DFT results

Calculations on Ba5PdI4 in C2/m with r²SCAN+rVV10 yield an average partial charge on barium by Bader partitioning of 1.19 e, an average partial charge on palladium by Bader partitioning of -2.16 e and an average partial charge on iodine by Bader partitioning of -0.94 e.
With r²SCAN+U+rVV10, we obtain for NiPdF₂ in R3̄m an average partial charge on nickel by Bader partitioning of 1.44 e, an average partial charge on palladium by Bader partitioning of 0.05 e and an average partial charge on fluorine by Bader partitioning of -0.74 e.
With DFT (r2SCAN), we obtain for Rh₂O₃ in Pbca an average partial charge on rhodium by Bader partitioning of 1.38 e and an average partial charge on oxygen by Bader partitioning of -0.92 e.
With DFT (r2SCAN), we obtain for Zr₆In₂Al in P6̄2m an average partial charge on zirconium by Bader partitioning of 0.83 e, an average partial charge on indium by Bader partitioning of -1.62 e and an average partial charge on aluminum by Bader partitioning of -1.74 e.